First-principles data

[r²SCAN+rVV10] wurtz-kesterite Li₂CoSnS₄, Li-site Zn (Zn_{Li}) (site 2 of 2), 1 in 8: substitutional energy = 1.5 eV
[BEEF-vdW] Ag2Cu (space group Fmmm), (001) surface, 16.4 Å film (remark: doubtful: it includes the strain energy of another functional's geometry): γ_surf = 0.8 J/m²
[HSE06] BeSe, Se-site As (As_{Se}) in a sheet, 3.12% As: computed largest energy gap near the Fermi level = 3.526 eV, computed energy gap between occupied and unoccupied states = 0.000 eV
[r2SCAN] (110)-oriented NbFeIrAl surface (space group #216), 6.4 Å film: electronic density of states near the Fermi level (within about 0.2 eV) = 0.627 states/eV per atom, spin polarization near EF = -13.54 %, highest spin moment of any atom = 2.671 μ_B
[HISS] cinnabar CdTe: computed largest energy gap near the Fermi level = 1.302 eV, computed energy gap between occupied and unoccupied states = 1.302 eV [observed: CdTe (F-43m): band gap 1.5 eV (bulk)]
[EAM (force field)] Ag₃Cu₂Al₃ (space group #156): Voigt–Reuss–Hill shear modulus = 30.78 GPa, Hill-averaged Young's modulus = 84.05 GPa, elastic constant C11 = 160.1 GPa, elastic constant C12 = 94.95 GPa, elastic constant C13 = 72.36 GPa, elastic constant C33 = 142.3 GPa
[r²SCAN+SOC] (100)-oriented HfZrNb₂Si₂ surface (space group #107), 7.6 Å film: electronic density of states near the Fermi level (within about 0.2 eV) = 1.072 states/eV per atom
[r2SCAN] RuO3 (space group P6322), (11-20) surface, 7.1 Å film: work function = 6.7 eV
[r²SCAN+D3(BJ)] Hf₂ZrTaSe₈ (space group #6): unit-cell parameter a = 6.199 Å, cell parameter along the b axis = 3.679 Å, cell length c = 12.78 Å, ρ_calc = 7.187 g/cm3, average nearest-neighbor distance = 2.632 Å, lattice parameter β (conventional cell) = 90.06 degrees
[r2SCAN] ScVPd₁₄ (space group #123): electronic density of states near the Fermi level (within about 0.4 eV) = 1.070 states/eV per atom, spin polarization near EF = 16.94 %, highest spin moment of any atom = 1.704 μ_B
[PBEsol] Sn₂Ge₃SSe₄ (space group #8), Sn-site Tl (Tl_{Sn}) (next to 6 Se), 1 in 6: unit-cell parameter a = 6.864 Å, cell parameter along the b axis = 4.016 Å, cell length c = 16.82 Å, average distance from the dopant site to its 6 nearest neighbors = 3.051 Å, lattice volume change on a per-atom basis = -0.450 %
[PET-OMat-S (machine-learned potential)] Ti₄Rh₈NiPd₃ (space group #139): E_f = -0.6 eV per atom
[r2SCAN] Pd₂Si (space group #157), Pd-site Fe (Fe_{Pd}) (11-fold site), 1 in 18 (remark: doubtful: it includes the strain energy of another functional's geometry): substitutional energy = 1.2 eV
[r²SCAN+rVV10] cubic BaFeO₃ (space group #221): electronic density of states near the Fermi level (within about 0.4 eV) = 0.160 states/eV per atom, spin polarization near EF = 36.30 %, highest spin moment of any atom = 3.405 μ_B
[MACE-MPA-0 (machine-learned potential)] Y₇Pd₂Se₂ (space group #44): incompressibility = 64 GPa
[LDA] Sn₃S₄Se₂, neutral Sn monovacancy (V_{Sn}) in a sheet, 36-atom cell (remark: doubtful): electron affinity = 5.3 eV
[HISS] Na₂Li₂NpO₅ (space group #8): average volume per atom = 12 Å3/atom
[r²SCAN+SOC] ordered WSe₀.₅Te₁.₅ (space group #8): computed Eg = 0.8 eV
[HSE12] (111)-oriented Rb₂ReI₆ surface (space group #225), 6.5 Å film (remark: not the ground state): valence band maximum below the vacuum level = 6.4 eV
[r2SCAN] LiCdHgGaTe₄ (space group #82): average volume per atom = 33 Å3/atom
[r2SCAN] (101)-oriented RhPd₅ surface (space group #123), 8.0 Å film: computed Eg = 0.0 eV
[HSE06] (110)-oriented Pt₄Ag₅ surface (space group #139), 12.0 Å film: work function = 5.3 eV
[PBEsol] LiDySe2 (space group R-3m): electronic density of states near the Fermi level (within about 0.2 eV) = 1.532 states/eV per atom, average vF = 0.482 10⁵ m/s, spin polarization near EF = -98.06 %, highest spin moment of any atom = 4.799 μ_B
[HSE06] NaSrTa₂O₆ (space group #65), neutral O monovacancy (V_{O}) (site 1 of 3), 30-atom cell: electronic density of states near the Fermi level (within about 0.4 eV) = 0.173 states/eV per atom